Simulation summary

r²SCAN predicts that Sc6Ru5Al (Immm) has an EFG tensor eigenvalue V<sub>zz</sub> for Al of 0.62 ×10²¹ V/m², an asymmetry parameter η of the Al EFG tensor of 0.04, an Al NQCC (absolute value) of 2.20 MHz and a highest-frequency Al NQR line of 0.659 MHz. r²SCAN+rVV10 gives C<sub>17</sub>H<sub>17</sub>NO<sub>3</sub> (P2<sub>1</sub>/m) a carbon 2p occupation number per atom of 2.8, a band center ε_2p − E<sub>VBM</sub> of occupied C states of -4.57 eV, a hydrogen 1s occupation number per atom of 0.7, a band center ε_1s − E<sub>VBM</sub> of occupied H states of -4.73 eV, an oxygen 2p occupation number per atom of 4.3 and a band center ε_2p − E<sub>VBM</sub> of occupied O states of -4.28 eV. r²SCAN predicts that FeOTe (Cmmm) has a maximum integrated spin magnetization within an atomic sphere of 3.39 μ_B. r²SCAN gives Y<sub>3</sub>V<sub>2</sub>N<sub>6</sub> (I4/mmm) a density of states at the Fermi level of 0.21 per eV per atom. r²SCAN gives CaAu4ZnGa2 (R-3m) a gallium 4p occupation number per atom of 2.6 and a barycentre of the filled part of the Ga 4p band referenced to the Fermi energy of -3.44 eV. HSE predicts that Sr<sub>3</sub>AcSb<sub>2</sub>N (Immm) has a computed E<sub>g</sub>^dir of 1.08 eV, a computed energy gap including spin-orbit interaction of 0.92 eV and a computed spin-orbit-corrected direct band-gap energy of 1.05 eV. r²SCAN predicts that Mg<sub>3</sub>RhAu<sub>2</sub>Ga<sub>3</sub> (P-62m) has a gallium 4p occupation number per atom of 2.6 and a barycentre of the filled part of the Ga 4p band referenced to the Fermi energy of -3.38 eV. r²SCAN gives Ta<sub>2</sub>VSn (Ama2) an absolute local spin moment on V including SOC of 1.08 μ_B. r²SCAN gives γ-TiH (P4<sub>2</sub>/mmc) an EFG tensor eigenvalue V<sub>zz</sub> for Ti of 3.40 ×10²¹ V/m², an asymmetry parameter η of the Ti EFG tensor of 0.10, a Ti NQCC (absolute value) of 20.3 MHz, a highest-frequency Ti NQR line of 4.34 MHz, an EFG tensor eigenvalue V<sub>zz</sub> for H of 0.13 ×10²¹ V/m² and an asymmetry parameter η of the H EFG tensor of 0.00. r²SCAN+U+rVV10 gives K2PbCoCl6 (P-1) a formation energy per atom of -1.6 eV/atom. r²SCAN gives L21 Co<sub>2</sub>CrGe a bulk modulus K of 222 GPa. r²SCAN+rVV10 gives NaTl<sub>2</sub>PSe<sub>4</sub> (I-42m) a valence-band separation E<sub>v1</sub> − E<sub>v2</sub> of 0.35 eV. r²SCAN predicts that PdCuAu (Cmcm) has an unscreened free-electron (Drude) plasma energy of 6.54 eV, a lowest principal unscreened plasma frequency of 6.16 eV, a −ε<sub>1</sub>/ε<sub>2</sub> at 633 nm of 0.45, an absorptance averaged over the solar spectrum in the opaque limit of 34 %, a T<sub>vis</sub> of a 10 nm film of 27 % and an energy width ΔE of the hyperbolic window of 0.00 eV. r²SCAN gives V5GeSi2 (I4/mcm) a density of states at the Fermi level of 0.54 per eV per atom. r²SCAN gives CuTiO<sub>3</sub> (P-1) an elastic stiffness C44 of 53.2 GPa, an elastic stiffness C55 of 84.5 GPa, an elastic stiffness C66 of 79.7 GPa, an elastic stiffness C14 of 15.7 GPa, an elastic stiffness C15 of -28.1 GPa and an elastic stiffness C16 of 43.3 GPa. r²SCAN gives Ti<sub>2</sub>MoNi (Fm-3m) a volume-specific absorption cross-section σ<sub>abs</sub>/V of a small sphere in H₂O (400–700 nm) of 9.0 μm²/μm³ and a volume-specific absorption cross-section σ<sub>abs</sub>/V of a small sphere in H₂O (700–1350 nm) of 3.4 μm²/μm³. r²SCAN gives FeNi<sub>6</sub>Pt<sub>2</sub> (C2/m) a mean atoms-in-molecules (AIM) basin volume for Fe of 10.3 Å^3, a mean atoms-in-molecules (AIM) basin volume for Ni of 10.7 Å^3 and a mean atoms-in-molecules (AIM) basin volume for Pt of 16.1 Å^3. r²SCAN predicts that La2RuAu (Amm2) has an elastic stiffness C44 of 26.1 GPa, an elastic stiffness C55 of 21.5 GPa and an elastic stiffness C66 of 25.7 GPa. r²SCAN + spin-orbit coupling predicts that ScTa2Fe3 (P4/mmm) has a MAE density of 2.99 MJ/m³ and an E<sub>MAE</sub> of 0.55 meV per magnetic atom. r²SCAN predicts that Cu<sub>2</sub>ZrTe<sub>2</sub>Se (C2/m) has an absorptance averaged over the solar spectrum in the opaque limit of 64 %, a T<sub>vis</sub> of a 10 nm film of 38 %, an energy width ΔE of the hyperbolic window of 0.00 eV and an absorptive part ε<sub>2</sub> of the interband dielectric function averaged from 800 to 2500 nm of 4.4. r²SCAN+rVV10 predicts that CsCdZnCl5 (C2/c) has a formation energy per atom of -1.7 eV/atom. r²SCAN gives ZrCo<sub>4</sub>Zn (F-43m) an Im ε<sub>inter</sub> at ħω = 0.5 eV of 81, an Im ε<sub>inter</sub> at ħω = 0.75 eV of 71, an Im ε<sub>inter</sub> at ħω = 1 eV of 55, an Im ε<sub>inter</sub> at ħω = 1.25 eV of 36, an Im ε<sub>inter</sub> at ħω = 1.5 eV of 24 and an Im ε<sub>inter</sub> at ħω = 2 eV of 23. r²SCAN predicts that La<sub>2</sub>PdCuZn<sub>4</sub> (Amm2) has a density of states at the Fermi level of 0.40 per eV per atom. r²SCAN gives Pm<sub>6</sub>TcO<sub>12</sub> (R-3) (remark: 4f levels left out) a hull distance of 6 meV per atom, a density of 6.86 g/cm³ and a total mag. moment w/o 4f contribution of 1 μB per formula unit.